r²SCAN ΔSCF on r²SCAN+rVV10 geometries predicts that a surface F atom (bonded to Hf, and to B of the adsorbate; 0.5 Å below the adsorbate-free surface's top heavy atom) beside intact adsorbed BF3 on fluorinated (-111) face of monoclinic-phase HfO2 carrying 18.3 fluorine atoms per square nanometer (coverage 0.76 per nm²) (remark: its lab check passed, but had no case like this; the surface is metastable, as it has a lower form; a bond of the surface opens) has a F 1s binding energy (referenced to the vacuum level of the adsorbate-free surface, calibrated to one measured line) of 693.26 eV.